First-principles data

| Formula | Symmetry | Method | Result |
|---|---|---|---|
| monoclinic FeNiSe4 | C2/m, no. 12 | r²SCAN+rVV10 | mean Bader charge (Ni) 0.49 e; mean Bader charge (Fe) 0.80 e; mean Bader charge (Se) -0.32 e |
| tetragonal Au5MgCa | I-4m2, no. 119 | DFT (r2SCAN) | mean Bader charge (Ca) 1.49 e; mean Bader charge (Mg) 1.62 e; mean Bader charge (Au) -0.62 e |
| rhombohedral Mn9Nb2Zr | R-3m, no. 166 | DFT (r2SCAN) | mean Bader charge (Zr) 1.46 e; mean Bader charge (Nb) 0.66 e; mean Bader charge (Mn) -0.31 e |
| Rb2GeTeSeS | C2/m | r²SCAN+rVV10 | mean Bader charge (Rb) 0.81 e; mean Bader charge (Ge) 1.02 e; mean Bader charge (Te) -0.73 e; mean Bader charge (Se) -0.96 e; mean Bader charge (S) -0.95 e |
| ZnC2O4N4H6 | Pc | r²SCAN+rVV10 | mean Bader charge (Zn) 1.33 e; mean Bader charge (C) 2.18 e; mean Bader charge (O) -1.28 e; mean Bader charge (N) -0.84 e; mean Bader charge (H) 0.47 e |
| orthorhombic Sn6Fe6Tb | Cmcm, no. 63 | DFT (r2SCAN) | mean Bader charge (Tb) 1.40 e; mean Bader charge (Fe) 0.01 e; mean Bader charge (Sn) -0.24 e |
| tetragonal Ni9MnHf2 | P4/mmm, no. 123 | DFT (r2SCAN) | mean Bader charge (Hf) 1.59 e; mean Bader charge (Mn) 0.70 e; mean Bader charge (Ni) -0.43 e |
| orthorhombic IrTiZrHf | Imm2, no. 44 | DFT (r2SCAN) | mean Bader charge (Hf) 0.98 e; mean Bader charge (Zr) 0.79 e; mean Bader charge (Ti) 0.73 e; mean Bader charge (Ir) -2.49 e |